## amorphous InGaZnO4 of low density (5.53 g/cm³), O atom (bonded to 3 In; 2.70 Å from the defect) at an O vacancy (charge 0; the missing O was bonded to 3 In and 1 Ga; nearest metals In at 1.5 Å, Ga at 1.8 Å, In at 2.6 Å, In at 2.7 Å and Ga at 3.2 Å)
DFT (r2SCAN) results
remark: such values missed their lab check; a learned potential made the glass; includes a lasting rearrangement of the glass
electric quadrupole coupling constant C_Q of the O-17 nucleus: 2.92 MHz
quadrupolar asymmetry parameter ηQ: 0.72